Calculated properties

## EuGaO₃ in C2/m, no. 12, -0.8% uniaxial strain along [100]
HSE06 results
largest on-site spin moment: 5.892 μB

## In₂AlBN₄ in Cm, no. 8
PBE results
remark: doubtful
directionally averaged hole effective mass (harmonic mean): 1.277 m0

## HfGe₂Si₃N₈ in C2, no. 5, -3% biaxial strain in the (001) plane, other dimensions held
rSCAN results
m_e*: 0.52 m0

## ZrNbNi₂ in Pm, no. 6, -1.2% uniaxial strain along [010]
LDA results
density of states N(E) averaged over approximately E_F ± 0.2 eV: 1.109 states/eV per atom
Fermi velocity averaged over the Fermi surface: 1.937 10⁵ m/s

## Ge2SSe, sheet, +1% biaxial strain in its plane
HSE06@PBE results
calculated band gap: 2.2 eV

## KLiBi₂O₆ in R32, no. 155, -2% uniaxial strain along [1-100]
CHGNet 0.3.0+D3(BJ) (machine-learned potential) results
strain energy E_s: -1.517 meV per atom
uniaxial stress (tension positive): -2.425 GPa

## Fe₂Ga₃Al₃ in P2/m, no. 10, +1.5% biaxial strain in the (001) plane
PBE results
strain energy E_s: 4.242 meV per atom
average in-plane normal stress (+ tensile, − compressive): 2.811 GPa

## HgAg₃ in Pm3̄m, no. 221
PBE results
density of states N(E) averaged over approximately E_F ± 0.2 eV: 0.288 states/eV per atom
Fermi velocity averaged over the Fermi surface: 11.71 10⁵ m/s
Hill-averaged shear modulus G_H: 21.82 GPa
E_VRH: 60.09 GPa
elastic constant C11: 97.54 GPa
elastic constant C12: 72.98 GPa

## GeSi₂C₃ in I4̄m2, no. 119, on the lattice of PbSi2C3
mBJ results
calculated band gap: 2.3 eV

## VFeP in F-43m
AM05 results
Poisson's ratio ν_H in the Hill approximation: 0.281
aggregate compressional wave velocity V_P: 7.997 km/s
aggregate shear-wave velocity V_S: 4.412 km/s
Debye temperature Θ_D from the average sound velocity: 635.7 K

## GeBiInTe4, sheet, +2.4% uniaxial strain along a shortest lattice vector, other dimensions held
PBE results
remark: doubtful
electron affinity χ: 5.2 eV

## Al5Co2MnPtNi in Pm
TPSS results
density of states N(E) averaged over approximately E_F ± 0.2 eV: 0.467 states/eV per atom
spin polarization P close to the Fermi level: -13.28 %
largest on-site spin moment: 1.229 μB

## L10 PtPd in P4/mmm, no. 123, +0.75% biaxial strain in the (001) plane
EAM (force field) results
lowest zone-center optical phonon frequency (negative if imaginary): 122.4 1/cm

## CdZnS2 in P3m1
r2SCAN results
remark: doubtful: it includes the strain energy of another functional's geometry
E_form: -0.9 eV atom⁻¹

## wurtzite InP in P6₃mc, no. 186, +4.5% uniaxial strain along [0001], other dimensions held
GFN1-xTB (tight binding) results
lowest zone-center optical phonon frequency (negative if imaginary): 53.11 1/cm

## Sc2GaN3 in Immm
MACE-MPA-0 (machine-learned potential) results
volume: 11 Å³/atom